alpha-quartz germanium dioxide (space group No. 154), under biaxial strain of +0.75% in the (11-20) plane | PBE (remark: doubtful) | hole effective mass mh* harmonically averaged over directions 4.572 m_0
TaNb3N4 (space group No. 25) | SCAN (remark: doubtful) | hole effective mass mh* harmonically averaged over directions 0.227 m_0
AgLiTaNbO6 (space group R3), -1% uniaxial strain along [0001] | PBE (remark: doubtful) | hole effective mass mh* harmonically averaged over directions 1.886 m_0
gadolinium scandate (GdScO3) (space group No. 156) | LAK | hole effective mass mh* harmonically averaged over directions 0.975 m_0 | maximum spin magnetic moment on a single atom 6.698 Bohr magnetons
Hg2ZnTe3 (space group C2) | LDA (remark: doubtful) | hole effective mass mh* harmonically averaged over directions 0.436 m_0
Mg5ZnO6 (space group No. 12), under biaxial strain of +2.4% in the (001) plane | PBE+D3 (remark: doubtful) | hole effective mass mh* harmonically averaged over directions 2.117 m_0
Rb3Ca2Cl7 (space group No. 139), under biaxial strain of +2% in the (110) plane | r2SCAN+rVV10 | hole effective mass mh* harmonically averaged over directions 2.283 m_0
InGaAl2O6 (space group No. 8), under biaxial strain of +1.5% in the (010) plane | LDA (remark: doubtful) | hole effective mass mh* harmonically averaged over directions 2.977 m_0
SiGe2N4 (space group No. 11), +4.5% shear deformation between [001] and [010] | PBEsol | hole effective mass mh* harmonically averaged over directions 1.251 m_0 | strain energy Es 5.339 meV/atom | shear stress component 3.201 GPa
HfSnSSe3 (space group P3m1), +2% biaxial strain in the (0001) plane | TPSS | hole effective mass mh* harmonically averaged over directions 0.605 m_0
cubic Cs3Sb (space group Fm-3m) | r2SCAN | hole effective mass mh* harmonically averaged over directions 0.823 m_0
CdZn3O4 (space group No. 8) | r2SCAN | hole effective mass mh* harmonically averaged over directions 0.474 m_0
La2YCu3O6 (space group No. 12) | PBEsol (remark: doubtful) | hole effective mass mh* harmonically averaged over directions 1.891 m_0
InGaAlP3 (space group Imm2), +2% biaxial strain in the (001) plane | r2SCAN | hole effective mass mh* harmonically averaged over directions 0.270 m_0
GaAlN2 (space group Pmn21), -3% biaxial strain in the (100) plane | PW91 | hole effective mass mh* harmonically averaged over directions 0.601 m_0
GaAlAs2 (space group No. 156), under biaxial strain of +0.75% in the (0001) plane | PBEsol | hole effective mass mh* harmonically averaged over directions 0.159 m_0 | strain energy Es 1.262 meV/atom | average in-plane stress (tensile positive) 1.182 GPa
Pb3AsPO8 (space group No. 160), under 8 GPa | vdW-DF-C09 (remark: doubtful) | hole effective mass mh* harmonically averaged over directions 1.488 m_0
gamma-copper(I) iodide (space group No. 216), under biaxial strain of +1% in the (111) plane | RPBE+U | hole effective mass mh* harmonically averaged over directions 0.515 m_0 | strain energy Es 0.966 meV/atom | average in-plane stress (tensile positive) 0.540 GPa [measured: unstrained CuI (F-43m): hole mass 1.4 m_e (from emission band temperature shift, exciton-electron collision emission)]
GeSiO4 (space group C2), at 3 GPa | PBE (remark: doubtful) | hole effective mass mh* harmonically averaged over directions 3.711 m_0
In3TeSeS (space group No. 8) | r2SCAN+D3(BJ) | hole effective mass mh* harmonically averaged over directions 0.294 m_0
PtP2SnSe6 (space group No. 5), -0.5% [001] uniaxial strain | PBE | hole effective mass mh* harmonically averaged over directions 1.794 m_0
CaGaGeH (space group No. 156), under biaxial strain of +1% in the (0001) plane | revPBE | hole effective mass mh* harmonically averaged over directions 0.306 m_0
Sn3Ge5Se7Te (space group Pm), +5.4% shear strain between [100] and [010] | LDA (remark: doubtful: the gap is so narrow that the bands may be inverted) | hole effective mass mh* harmonically averaged over directions 0.282 m_0
CsCl-type CsI (space group Pm-3m), at 8 GPa | PBEsol (remark: doubtful) | hole effective mass mh* harmonically averaged over directions 0.574 m_0